Within r2SCAN+rVV10, amorphous Hf67Ta21Si12 oxide (remark: a learned potential made the glass) is found to have a density of 8.071 g/cm^3, a Young's modulus E of 125 GPa, an average cation CN of 5.86, a mean bond distance of 2.037 Å and a formation energy per atom (E_form) of -3.45 eV atom⁻¹.

a-Co–Fe–B–P (39 at.% Co, 34 at.% Fe, 22 at.% B and 5 at.% P) was studied in DFT-r2SCAN (remark: a learned potential made the glass), where its density equals 7.643 g/cm^3, its average coordination number Z equals 12.1, its mean bond distance equals 2.420 Å and its formation energy per atom (E_form) equals -0.0546 eV atom⁻¹.

melt-quenched amorphous Ge–Sb–Te–Se (17 at.% Ge, 30 at.% Sb, 34 at.% Te and 19 at.% Se) was studied in r2SCAN with HSE06's shift (remark: a learned potential made the glass), where its n(1550 nm) equals 4.613.

Within DFT-r2SCAN, melt-quenched amorphous InZnSnGaOx (In:Zn:Sn:Ga = 43:30:14:13) (remark: a learned potential made the glass) is found to have a static relative permittivity εr of 14.4.